1. Mg2 Ru1 Sn1 (space group P6₃/mmc, hexagonal): PBEsol enthalpy of formation -0.17 eV atom⁻¹
2. zinc-blende ZnS (space group F4̄3m, cubic): r2SCAN a-axis length 5.389 Å, volumetric mass density 4.135 g/cm^3, mean distance to the closest neighbouring atom 2.334 Å, shortest center-to-vertex distance in the S coordination polyhedron 2.334 Å, distance from sulfur to the furthest atom in its first coordination sphere 2.334 Å [experimental value: a = 5.408 Å (zincblende, 300 K), density 4.09 g/cm³ (α, cubic, 293 K)]
3. Al1 Ga1 In3 N5 (space group R3m, rhombohedral): PBEsol cell volume per atom 13.6 Å³/atom
4. Al8 Hg1 Pt3 (space group Pm3̄m, cubic): LDA cell volume per atom 17.5 Å³/atom